DFT results

With DFT-PBEsol, we obtain for VMoIrCu (Pmmm, no. 47) a ρ(300 K) of 18 μΩ·cm.
With r2SCAN+D3(BJ), we obtain for Zr₃S₂Se₄ (P3̄m1, no. 164) (+1% biaxial strain in the (0001) plane) an a of 3.786 Å, a c-axis lattice parameter of 18.10 Å, a ρ of 4.830 g/cm^3, a mean distance to the closest neighbouring atom of 2.655 Å, a shortest S–X distance (X in the first shell) of 2.588 Å and a distance from S to its farthest first-shell neighbor of 2.588 Å.